DFT results

crystal; symmetry; case; functional; remark; ΔEf [eV]
MgCd2Zn4Te7; #160; neutral magnesium interstitial (Mg_i), 42-atom supercell, referenced to the pure elements; r2SCAN+rVV10; doubtful: it includes the strain energy of another functional's geometry; 1.01
Mg3Y3PtGa2; P31m; neutral Y vacancy, 27-atom cell, from the pure elements; DFT (PBEsol); -; 3.50
Hf3ZrN2; #12; neutral nitrogen-site vacancy (VN) (next to 5 Hf and 1 Zr), 36-atom supercell, referenced to the pure elements; PET-MAD-S 1.6 (machine-learned potential); -; 3.82
Ga6AlP3As4; Imm2; neutral As-on-P antisite (site 3 of 3), 28-atom cell, from the pure elements; HSE06 hybrid DFT; doubtful: it includes the strain energy of another functional's geometry; 0.12
Sc5SiTe5; #2; neutral scandium-on-tellurium antisite defect (ScTe) (site 1 of 3), 33-atom supercell, referenced to the pure elements; MACE-MPA-0 (machine-learned potential); -; 2.17
TiIrAl5; #123; neutral aluminum-site vacancy (VAl) (12-fold site), 28-atom supercell, referenced to the pure elements; DFT (PBEsol); -; 1.61
WMoCuAl9; #149; neutral molybdenum-on-aluminum antisite defect (MoAl) (site 2 of 4), 36-atom supercell, referenced to the pure elements; r2SCAN+SOC; -; -0.27
Hf2IrAl3; #166; neutral hafnium-on-iridium antisite defect (HfIr), 24-atom supercell, referenced to the pure elements; SCAN; doubtful: it includes the strain energy of another functional's geometry; 3.27